Within PET-OMAD-S (machine-learned potential), Ca₃Cu₄In₂ in C2/m is found to have a mean atomic volume of 21 Å3/atom.
Within SCAN+rVV10, Fe2P-type GePt₂ is found to have a density of states within about 0.2 eV of the Fermi energy of 0.206 states/eV per atom.
Hf₂IrO₈Ti in C2/m was studied in DFT-r2SCAN, where its mean atomic volume equals 12 Å3/atom.
Be₂CdSe₃ in Cc was studied in DFT-HSE06, where its avg. NN distance at the Cd site (4 neighbors) equals 2.620 Å.